Calculated properties

r2SCAN+rVV10 predicts that C16H12O3 (P-1) has a formation energy from the elements of -0.15 eV/atom. r2SCAN+rVV10 gives K3LaPu2S6 (C2/m) a volume of 27.4 A^3/atom. r2SCAN+rVV10 predicts that the 121Sb Mössbauer resonance in Y5Sb2P (Pnma) has an isomer shift (IS) at the Sb site relative to InSb of 1.88 mm/s, a quadrupolar coupling constant at the Sb nucleus of 2.90 mm/s, an EFG tensor eigenvalue Vzz for Sb of -6.62 ×10²¹ V/m² and a η of the EFG at Sb of 0.49. DFT (r2SCAN) gives Sr2MgZn3 (Imm2) a formation energy from the elements of -0.16 eV/atom. r2SCAN+U+rVV10 gives Rb2LiTiBr6 (C2/m) a Weiss constant θ of -1.3 K. r2SCAN+rVV10 gives C15H14O5 (P21) a VB1–VB2 splitting of 0.00 eV. DFT (r2SCAN) predicts that YNiBC (P4/nmm) has an ε2 at 0.5 eV excluding the intraband (Drude) term of 7.5, an ε2 at 0.75 eV excluding the intraband (Drude) term of 18, an ε2 at 1 eV excluding the intraband (Drude) term of 20, an ε2 at 1.25 eV excluding the intraband (Drude) term of 23, an ε2 at 1.5 eV excluding the intraband (Drude) term of 21 and an ε2 at 2 eV excluding the intraband (Drude) term of 18. hybrid DFT (HSE06) predicts that Fr2PuI6 (Fm-3m) has a calculated Eg^dir of 1.31 eV.